Calculated properties

Compound  Space group  Case  Functional  Remark  Result  observed
Bi4O4TeS  P4/mmm  1 + 1 superlattice  SCAN  -  near-Fermi-level density of states (DOS, window half-width ≈ 0.4 eV) 0.042 states/eV per atom  -
LaPd2Sb2  P4/nmm  -  PBE  -  a-axis lattice constant 4.693 Å; cell parameter along the c axis 10.56 Å; density 8.496 g/cm³; average nearest-neighbor distance 2.818 Å; mean Sb–neighbor distance (4 nearest neighbors) 2.688 Å  a = 4.568, c = 10.266 Å (CaBe2Ge2 type, polycrystal, x-ray diffraction)
VS2 (vanadium(IV) sulfide)  -  isolated sheet, two layers, parallel, S over S  PBE+D3(BJ)  -  magnetic moment 0.29 μ_B/atom  -
SbGaSe2S  -  isolated sheet, two layers, parallel, Se over Se  HSEsol  doubtful: it includes the strain energy of another functional's geometry  bilayer E_bind per unit area 0.079 J/m²  -